Computed values

| formula | symmetry | case | functional | remark | result |
|---|---|---|---|---|---|
| rhombohedral LaAlO3 | - | Mg atom occupying an Al lattice site, net spin 1 μB at charge 0 and 0 μB at charge -1 | HSE06 | - | (0/-) acceptor level above the valence band 0.30 eV; (0/-) acceptor level below the conduction band 5.17 eV |
| bare monoclinic ZrO2(-111) | - | recoil ejection of O from the surface, kick 50° from the outward normal at a random open azimuth to the O atom, which has 2 O-Zr bonds to the surface and is outermost, 1.33 nm² cell at 0 K | r²SCAN molecular dynamics | not checked against measurements; a weaker kick sends it skimming sideways, and might free it in the end | threshold energy for recoil ejection 16.4 eV; ratio of threshold recoil energy to frozen-atom removal energy 1.74 |
| Ga7AlAs8 | F-43m | W on Ga's site, an ordered alloy, on the 4a site with 4 As neighbours at a mean 2.46 Å | r²SCAN with HSE06 band edges | - | no-phonon line energy for hole trapping by the defect in charge state 0 0.95 eV; E_rel (h⁺ capture at q = 0) 0.05 eV; emission linewidth at 300 K for hole capture by the 0 charge state 0.12 eV |
| amorphous gallium-zinc oxide (2:1 Ga:Zn) | - | O atom (bonded to 3 Ga; 3.65 Å from the defect) at interstitial H (charge -1; as a hydroxyl; nearest metals Ga at 2.4 Å, Zn at 2.6 Å, Zn at 2.7 Å, Zn at 3.1 Å and Ga at 3.2 Å) | LAK on r²SCAN geometries | such values missed their lab check; a learned potential made the glass; metals trap two of the electrons | C_Q(¹⁷O) 4.65 MHz |
| N2O adsorbed on Ir(111) precovered with 2.5 Me-amd per nm² | - | 1.61 nm² cell, Me-amd: N,N'-dimethylacetamidinate | optB88-vdW//rev-vdW-DF2 | the same calculation in rev-vdW-DF2 missed its lab check on clean surfaces | E_ad (negative = bound) -1.14 eV |
| monoclinic HfO2 | P21/c | Ba on Hf's site next to interstitial H, charge 0, spin 1/2, about C1 symmetry, nucleus: Hf with 7 O at 2.00 to 2.77 Å, 2.77 Å from the atom with the most spin | r²SCAN on HSE06 geometries | this charge is never the stable one | spin density integrated over the atom's Voronoi cell -0.008 electrons |
| OH-terminated amorphous InGaZnO4 (6.9 OH nm⁻²) | - | band of the C-C stretch of CH3 bonded to C (mixed with the rock of CH3 bonded to C; the lower in wavenumber of 2 such; 2 modes per cell) at the reacting site after the step O-H* + Si(OEt)4 → O-Si(OEt)3* + EtOH, 1.2 nm² cell | r²SCAN+rVV10 | such values missed their lab check in r2SCAN+rVV10; one small patch, and a learned potential made the glass; the product may have lower forms | intensity-weighted mean harmonic frequency 949 cm⁻¹ |
| aqueous-phase Al–O bond scission by HF2⁻ in the aluminum silicate model cluster [Al(OH)3-OSi(OH)3]⁻ | - | 3 further explicit waters, etchant at 1 mol/L, an alternative to the lowest path found, a path on which the metal first binds the new group | ωB97M-V/C-PCM//B3LYP-D4 | this method missed its lab check; continuum solvation is poor at so high a charge; the metal has fewer neighbors than in many solids, so may react far more easily than its film; the metal may hold too few waters; ωB97M-V's barriers on metals are below measured ones; forms with a further bridge, which can be much lower, were left out | activation free energy at 25 °C (largest rise from the reactants or any earlier minimum) 42.2 kJ/mol |
| aqueous cleavage of the Si-C bond of SiF3-CH=CH2 (a cluster model of a low-k film, as made or after a plasma) by acid hydrolysis with H3O⁺ | - | 3 further explicit waters, etchant at 1 mol/L, associative path | ωB97M-V/SMD//B3LYP-D4 | this method missed its lab check; the change with temperature is unreliable; probably too high, as the hydronium must stay beside the bond | activation free energy at 80 °C (largest rise from the reactants or any earlier minimum) 160.3 kJ/mol; log10 of the Eyring rate constant per bond (s⁻¹) at 80 °C and 1 M etchant -10.9; activation free energy at 160 °C (largest rise from the reactants or any earlier minimum) 177.6 kJ/mol; log10 of the Eyring rate constant per bond (s⁻¹) at 160 °C and 1 M etchant -8.5 |
| polar orthorhombic (Pca21) HfO2 with Mg on 6.25% of the cation sites and Ta on 12.5% of the cation sites | - | stress-free, one quasi-random Hf26Ta4Mg2O64 cell, uniform polarization reversal through the tetragonal structure | HSE06 on r²SCAN+rVV10 geometries | the tetragonal structure is distorted | computed bandgap (at the transition state) 5.20 eV |
| amorphous indium-zinc oxide (5:1 In:Zn) | - | O atom (bonded to 2 In and 1 Zn; 2.90 Å from the defect) at an O vacancy holding one H (charge +1; as H on metal; the missing O was bonded to 2 In and 2 Zn; nearest metals Zn at 1.9 Å, In at 2.2 Å, In at 2.3 Å, Zn at 2.7 Å and In at 3.8 Å) | HSE06 on r²SCAN geometries | such values missed their lab check; a learned potential made the glass | C_Q(¹⁷O) 5.37 MHz |
| Ga diffusion along the coincidence-site-lattice interface between Rh(111) and Al-terminated α-Al2O3(0001) | - | matched at 3:1 surface cells, rotated by 30°, Al2O3 strained by -2.2% and -2.2% | r2SCAN | this method missed its lab check; an idealized interface; the cell's two interfaces act on each other across the thin layer | solute segregation energy from the preferred site in bulk rhodium (negative for binding) -0.34 eV |
| gas-phase dissociation Hf(OMe)3(OSiMe3) → Hf(OMe)2(OSiMe3) + OCH3 | - | - | B2GP-PLYP-D3(BJ)//ωB97X-D3(BJ) | not checked against measurements | 0 K bond dissociation energy 5.22 eV |
| CH2CH(CH2)NH on the Al-terminated (100) surface of NiAl | - | - | rev-vdW-DF2 | - | net QTAIM charge on the adsorbate -2.27 e; ΔΦ_ads at an area of 1.0 nm² per adsorbate -0.30 eV; highest harmonic vibrational frequency of the adsorbate 3337 cm⁻¹ |
| HfB2 | P6/mmm | Zn impurity, rich limits set by the pure elements or spontaneous vacancies, ignoring other compounds | RPBE on r²SCAN geometries | the same calculation in r2SCAN missed its lab check; may not be converged with the cell's size; this route is in doubt | equilibrium E_a for Hf-vacancy-assisted diffusion from the ground-state site, Hf-rich 11.90 eV; activation energy for Hf-vacancy-mediated diffusion at equilibrium under B-rich conditions, referenced to the most stable site 6.29 eV |
| amorphous gallium-zinc oxide (1:5 Ga:Zn) | - | O atom (bonded to 2 Ga and 2 Zn; to 2 Ga and 1 Zn without the defect; 2.33 Å from the defect) at an O vacancy holding one H (charge +1; as H on metal; the missing O was bonded to 1 Ga and 3 Zn; nearest metals Ga at 1.8 Å, Zn at 2.0 Å, Zn at 2.5 Å, Zn at 2.7 Å and Ga at 3.2 Å) | r2SCAN | not checked against measurements; a learned potential made the glass; without the cell's charged background, about 0.2 eV higher per unit of positive charge; with the core hole its sign may differ | initial-state O 1s core-level shift (CLS) from the mean O binding energy in the defect-free film 0.24 eV; initial-state oxygen 1s core-electron binding energy minus that of the same atom without the defect 0.34 eV |
| diffusion of the Si self-interstitial along the Σ5 (310)[001] symmetric tilt grain boundary in fluorite CoSi2 | - | - | RPBE | not checked against measurements; the defect's lowest form includes an antisite, and might come apart | E_seg relative to the same defect in bulk CoSi2 (negative = bound) -1.05 eV |
| La atom inserted into amorphous TiN | - | relaxed from the largest voids, mean over sites | r2SCAN | not checked against measurements; a learned potential made the glass; an estimate, as the glass settled further at some sites | incorporation energy with respect to bulk La 0.73 eV |
| reaction Ru(cymene)(chd)* + O* → Ru(chd)* + cyclo[C(CH(CH3)2)CHCHC(CH3)(O)CHCH]* on Ru(10-15) precovered with 5.9 O per nm² | - | 1.69 nm² cell, chd: 1,3-cyclohexadiene, cymene: p-cymene | harmonic transition-state theory on rev-vdW-DF2 | this method missed its lab check on clean surfaces' barriers; the layer rearranges into a higher form than its reference, and a lower one may exist; an adsorbate's ring lies on the surface, and has nearly left its metal; an adsorbed state may be short-lived; it may split as it lands; the search may have missed a lower arrangement of the layer; an earlier saddle may be higher; may be too fast, as any rise to the separated fragments isn't counted | log10 of the forward rate constant in s⁻¹ at 200 °C, per site at unit coverages -9.4; log10 of the forward rate constant in s⁻¹ at 300 °C, per site at unit coverages -5.5; log10 of the forward rate constant in s⁻¹ at 400 °C, per site at unit coverages -2.8 |
| alpha-Al2O3 | - | defect pair of a Ca atom occupying an Al lattice site and a C atom occupying an Al lattice site, charge -3, spin 1/2, about C1 symmetry, nucleus: C with 2 O at 1.41 to 1.46 Å, 1 Al at 2.04 Å and 1 Ca at 2.75 Å, part of the defect and with the most spin | DD-PBE0 on HSE06 geometries | - | isotropic HFCC for ¹³C 322 MHz; b(¹³C) (where A∥ = a + 2b) 84.8 MHz; spin density integrated over the atom's Voronoi cell 0.745 electrons |
| OH-terminated amorphous SiO2 (4.1 OH nm⁻²) | - | band of the bend of OH bonded to Si (the lower in wavenumber of 2 such; 2 modes per cell) at the reacting site after the step O-H* + SiMe3(OMe) → O-SiMe2(OMe)* + CH4, 1.5 nm² cell | rev-vdW-DF2 | not checked against measurements; one small patch, and a learned potential made the glass; the product may have lower forms | IR intensity per cell with the field normal to the surface 78 km/mol |
| bare Cu(100) | - | ordered monolayer of the phosphonic acid C6H2F5O3P (R-PO(OH)2 → RPO3H* + ½ H2, R = pentafluorophenyl), 3.94 molecules per nm², 2 per cell | rev-vdW-DF2 | this kind of calculation missed its lab check; such tilts were far too large | average inclination of the tails to the substrate normal 17 deg |
| ordered Hf0.5Zr0.5O2 | Pc | defect pair of a H interstitial and a Ta atom occupying a Hf lattice site, polar orthorhombic phase, Hf and Zr in alternate (001) planes, charge -1, spin 1/2, about C1 symmetry, nucleus: Ta with 1 H at 1.82 Å and 7 O at 2.01 to 2.75 Å, part of the defect and with the most spin | PBEsol on HSE06 geometries | transition-metal guests' couplings missed their lab check; much of the isotropic part may be the PAW potential's error; the PAW potential made test molecules' isotropic parts too large; the orbital term is left out, and may be large; the isotropic part lacks core polarization | isotropic hyperfine coupling constant of ¹⁸¹Ta -149 MHz |
| amorphous indium-zinc oxide (1:3 In:Zn) | - | Zn atom (neighbours O at 1.94, 1.96, 2.03 and 2.19 Å; nearest metal Zn at 3.08 Å; 7.52 Å from the defect) at an O vacancy holding one H (charge 0; as H on metal; the missing O was bonded to 2 In and 2 Zn; nearest metals In at 2.0 Å, Zn at 2.1 Å, Zn at 2.3 Å, In at 2.6 Å and Zn at 2.7 Å) | r2SCAN | a learned potential made the glass; it may ionize in a larger cell; this form is never the stable one in HSE06 | s-like net spin within the atom's PAW radius 0.004 electrons; l = 1 projected spin population in the atom's PAW augmentation sphere 0.003 electrons; d-orbital spin population in the atom's PAW sphere 0.002 electrons |